First-principles data

[DFT (PBEsol)] Sc3ZrSb2 (P-4m2): D(E) averaged from about 0.4 eV below to about 0.4 eV above EF = 0.859 states/eV per atom
[r2SCAN meta-GGA] Y3Cu4Si4 (C2/m): D(E) averaged from about 0.4 eV below to about 0.4 eV above EF = 0.220 states/eV per atom
[LDA (VWN)] ZrTaSe2Te2 (P-3m1), Nb-on-Ta substitution (Nb_Ta), dopant: Nb, 25%: D(E) averaged from about 0.4 eV below to about 0.4 eV above EF = 0.416 states/eV per atom
[r2SCAN+D3(BJ)] bcc Mo: D(E) averaged from about 0.4 eV below to about 0.4 eV above EF = 0.615 states/eV per atom
[r2SCAN meta-GGA] IrCo (I41/amd): D(E) averaged from about 0.4 eV below to about 0.4 eV above EF = 1.111 states/eV per atom, spin polarization near EF = -23.08 %, max. atomic spin moment ms = 1.830 μB
[vdW-DF3-opt1] HfTaPt2Si2 (Pmn21): D(E) averaged from about 0.4 eV below to about 0.4 eV above EF = 0.454 states/eV per atom, HfPtSi–TaPtSi mixing energy (Pnma endmembers as reference) = 5.932 meV per atom
[r2SCAN meta-GGA] RhPdAu7 (Imm2): D(E) averaged from about 0.4 eV below to about 0.4 eV above EF = 0.639 states/eV per atom, RhPd8–RhAu8 mixing energy (I4/mmm endmembers as reference) = -26.03 meV per atom
[r2SCAN meta-GGA] Y3Rh2AuIn3 (P-62m), Cd-on-In substitution (Cd_In), dopant: Cd, 11.1%: D(E) averaged from about 0.4 eV below to about 0.4 eV above EF = 0.606 states/eV per atom
[DFT-LDA] Ta3Nb4CN6 (I4mm), Sb-on-Nb substitution (Sb_Nb) (site 3 of 4), dopant: Sb, 12.5%: D(E) averaged from about 0.4 eV below to about 0.4 eV above EF = 0.427 states/eV per atom
[HSE06 hybrid DFT] Ag9In4 (P-43m): D(E) averaged from about 0.4 eV below to about 0.4 eV above EF = 0.190 states/eV per atom
[DFT (PBEsol)] Ni3Al8 (C2/m), Au-on-Ni substitution (Au_Ni) (next to 12 Al), sublattice concentration 1/9: D(E) averaged from about 0.4 eV below to about 0.4 eV above EF = 0.476 states/eV per atom
[r2SCAN+D3(BJ)] GaAl5N3As3 (P1): D(E) averaged from about 0.4 eV below to about 0.4 eV above EF = 0.149 states/eV per atom
[optB86b-vdW] Ti5Nb2C6N (P1), neutral Ti vacancy (V_Ti) (site 5 of 5), 28 atoms per supercell: D(E) averaged from about 0.4 eV below to about 0.4 eV above EF = 0.261 states/eV per atom
[r2SCAN-L] ZrTaNb9 (Cm): D(E) averaged from about 0.4 eV below to about 0.4 eV above EF = 1.454 states/eV per atom
[r2SCAN meta-GGA] Sc4AuAg2In (R-3m): D(E) averaged from about 0.4 eV below to about 0.4 eV above EF = 0.745 states/eV per atom
[LAK] Sn3Si5 (P3m1), Al-on-Sn substitution (Al_Sn) (next to 3 Si and 1 Sn), dopant: Al, 16.7%: D(E) averaged from about 0.4 eV below to about 0.4 eV above EF = 0.138 states/eV per atom